Simulation summary

transition-state theory with Eckart tunneling on ωB97M-V//ωB97X-D3(BJ) predicts that the metathesis reaction SiH$_{2}$Br$_{2}$ + AlH$_{3}$ → SiH$_{3}$Br + AlH$_{2}$Br in the gas phase (remark: not checked against measurements; overstated, as the saddle lies below the reactants) has a log10 of the high-pressure-limit rate constant (cm³ molecule⁻¹ s⁻¹) at 100 °C of -14.1, a log10 of the high-pressure-limit rate constant (cm³ molecule⁻¹ s⁻¹) at 200 °C of -13.9, a log10 of the high-pressure-limit rate constant (cm³ molecule⁻¹ s⁻¹) at 300 °C of -13.8 and a log10 of the high-pressure-limit rate constant (cm³ molecule⁻¹ s⁻¹) at 400 °C of -13.7.
HISS gives the hydrogen interstitial neighboring tin at the gallium position in wurtzite GaN (N↑ − N↓ equivalent to 0 μB at q = +2 and 1 μB at q = +1, higher-lying local minimum at q = +2) (remark: one charge is never the lowest (negative U); the pair isn't bound at some charges; this method missed its lab check) a trap level E$_{t}$ − E$_{v}$ (+2/+1) of 2.83 eV and a trap depth E$_{c}$ − E$_{t}$ (+2/+1) of 1.23 eV.
rev-vdW-DF2//r²SCAN+rVV10 predicts that the removal of one surface atom as H2O(g) on initially bare rutile GeO2(110), after adsorbing 3.7 HCl per nm² (1.07 nm² cell) (remark: not checked against measurements; an upper bound; sensitive to the slab's thickness) has a removal energy at the easiest site found, with any ligands taken from the surface of 3.05 eV.
HSE06 on r²SCAN+rVV10 geometries gives layered hexagonal phase of GaN containing zinc at 16.7% and titanium at 16.7% of the cation sites, constrained to stay flat (epitaxial constraint: wurtzite-phase (0001), biaxial strain -2%, single quasirandom configuration, Ga$_{32}$Zn$_{8}$Ti$_{8}$N$_{48}$) (remark: this method missed its lab check) a calculated E$_{gap}$ (counting any defect levels) of 2.40 eV.
HSE06 on r²SCAN geometries gives an O atom (bonded to 3 In and 1 Zn; to 2 In and 1 Ga without the defect; 2.79 Å from the defect) at interstitial H (charge -1; as a hydroxyl; nearest metals In at 2.6 Å, Ga at 2.6 Å, In at 2.7 Å, Ga at 2.8 Å and In at 2.8 Å) in amorphous In-Ga-Zn oxide (In:Ga:Zn = 2:3:1) (remark: such values missed their lab check; a learned potential made the glass; metals trap two of the electrons, and in HSE06 such forms are almost never as stable as charge +1; includes a lasting rearrangement of the glass) a ¹⁷O quadrupolar coupling constant C_Q of -3.75 MHz.
r²SCAN on HSE06 geometries gives vanadium (V, which isn't a vacancy) on Si's site next to interstitial F in 4H-SiC [P63mc] (4H polytype, charge +1, spin 1/2, on the quasi-cubic site of Si, about C1 symmetry, nucleus: F with 1 C at 1.44 Å and 1 V at 1.85 Å, part of the defect, 1.85 Å from the atom with the most spin) an integrated spin magnetization in the atom's Voronoi volume of 0.018 electrons.
r²SCAN+rVV10 on rescaled rev-vdW-DF2 geometries gives the Si-terminated PtSi(011) slab with Pd substituted at one Si site 3.1 Å below the surface (c > a > b cell setting) (remark: the same calculation in rev-vdW-DF2 missed its lab check on pure metals) an E$_{sub}$ (Pd replacing Si, solid Pd and Si as references) of 1.07 eV and an E$_{seg}$ (vs. equivalent site 5.1 Å deep, negative when this site is preferred) of 0.11 eV.
r²SCAN ΔSCF on HSE06 geometries gives an added N atom (bonded to 2 H at 1.01 Å and 1 Si at 1.70 Å; 2.0 Å into the amorphous SiO2 from the interface) at a Si dangling bond (backed by two O and one Si) with added NH2 (charge 0; 1.7 Å into the amorphous SiO2 from the interface) in a stack of (110)Si/SiO$_{2}$ structure (remark: atoms' shifts narrowly missed their lab check; one small model of the interface) a N 1s BE (vs. Si VBM, calibrated to one measured peak) of 397.70 eV.
HSE06 on r²SCAN geometries gives an O atom (bonded to 2 In and 2 Ga at 1.91 to 2.58 Å) in a-InGaO (In:Ga = 1:2) (undefected host, quenched structure no. 4) (remark: such values missed their lab check; a learned potential made the glass) a ¹⁷O quadrupolar coupling constant C_Q of 3.23 MHz.
r²SCAN on r²SCAN+rVV10 geometries predicts that a surface N atom (bonded to 2 Si, and to Si of the adsorbate; 0.2 Å below the adsorbate-free surface's top heavy atom; one of 2 alike) beside reacted Si2Cl6 (split into Cl4Si2 (on N and Si) and 2 × Cl (on Si)) on bare (0001) face of beta-Si$_{3}$N$_{4}$ (coverage = 0.67/nm2) (remark: the surface is metastable, as it has a lower form; other products may be lower) has a Bader charge on N in the ground state of -2.27 e and a Bader charge on N in the core-hole state, including the charge of the hole of -1.71 e.
r²SCAN-D4/SMD//B3LYP-D4 predicts that the aqueous cleavage of the Zn-O bond of Zn(OH)(H2O)2-OZn(OH)(H2O)2 (a cluster model of an oxide of In, Ga, Zn or Sn, such as IGZO or ITO) by NH2OH (by its O) (3 additional explicit water molecules, 1 M etchant, pathway in which the metal first binds the incoming group) (remark: this method missed its lab check; the change with temperature is unreliable; the metal has fewer neighbors than in many solids, so may react far more easily than its film; the metal may hold too few waters; ωB97M-V's barriers on metals are below measured ones; forms with a further bridge, which can be much lower, were left out) has a decadic logarithm of the Eyring–Polanyi rate per bond in s⁻¹ at 80 °C with etchant at 1 mol dm⁻³ of 8.2.
DFT-HSE06 predicts that Sc on Hf's site next to Ta on Hf's site in monoclinic HfO2 [P21/c] (charge -1, spin 1/2, about C1 symmetry, nucleus: O with 3 Hf at 2.13 to 2.25 Å and 1 Ta at 2.18 Å, 2.18 Å from the atom with the most spin) has a ¹⁷O hyperfine coupling (A$_{xx}$ + A$_{yy}$ + A$_{zz}$)/3 of 0.58 MHz, a ¹⁷O anisotropic hfi parameter (A∥ − a)/2 of -4.26 MHz, an integrated spin magnetization in the atom's Voronoi volume of 0.042 electrons and a net p-electron spin within the atom's projector augmented-wave sphere of 0.009 electrons.
DFT-HSE06 predicts that near-interface B_Si in the Si$_{4}$O$_{5}$N$_{2}$/Si(001) system (1.5 Å from interface 2 in a-Si$_{4}$O$_{5}$N$_{2}$, coordinated by 1 N and 3 O) (remark: one site in one model) has a net spin moment of the cell at charge -1 of 0.00 μB, a d$_{min}$ of the B atom (bond to O, q = -1) of 1.451 Å and a q$_{IAO}$(B), charge state -1 of 0.59 e.
r²SCAN+rVV10 gives a short-circuited TiN(111)/Hf$_{0.5}$Zr$_{0.5}$O$_{2}$(001)/TiN(111) capacitor with a polar Pca2_1 film and Ti-terminated electrodes (8 cation planes thick, ordered alloy, rock-salt TiN strained to fit the film, abrupt single-domain model, polarization counted from cubic fluorite, polarized from bottom to top, with one added H atom between cation planes 2 and 3 from the bottom, one per 79 Å², neutral cell, planes counted from the interface that the polarization points away from) (remark: not checked against measurements; the defect may be spread over several sites; the film became distorted at an interface) a defect-induced band-edge shift in cation plane 1 (referenced to E$_{F}$) of -0.08 eV, a defect-induced band-edge shift in cation plane 2 (referenced to E$_{F}$) of -0.42 eV, a defect-induced band-edge shift in cation plane 3 (referenced to E$_{F}$) of -0.33 eV, a defect-induced band-edge shift in cation plane 4 (referenced to E$_{F}$) of -0.25 eV, a defect-induced band-edge shift in cation plane 5 (referenced to E$_{F}$) of -0.19 eV and a defect-induced band-edge shift in cation plane 6 (referenced to E$_{F}$) of -0.11 eV.
RPBE ΔSCF on r²SCAN+rVV10 geometries gives a C atom (in CO; bonded to O, and to 3 Pd of the surface) of reacted W(CO)6 (split into C5O5W (on Pd) and CO (on Pd)) on bare Pd(111) (coverage 0.95 per nm²) (remark: its lab check passed, but had no case like this; other products may be lower) a C 1s BE (vs. E$_{F}$, one-point calibration to experiment) of 285.50 eV.
DFT-r2SCAN gives a Zn atom (bonded to 5 O; 3.91 Å from the defect) at an O vacancy (charge 0; the missing O was bonded to 1 In and 3 Zn; nearest metals Zn at 1.9 Å, In at 2.2 Å, Zn at 2.3 Å, Zn at 2.3 Å and In at 3.3 Å) in amorphous In-Zn oxide (In:Zn = 2:1) (remark: such values missed their lab check; a learned potential made the glass; includes a lasting rearrangement of the glass) a ⁶⁷Zn NQCC (C_Q) of -22.3 MHz and a quadrupolar asymmetry of 0.36.